DFT results

Q: What does DFT-r2SCAN give for GaAuCr4C2 (No. 187)?
A: The log moment slope with log volume is 1.22 and the hydrostatic bulk modulus is 151 GPa.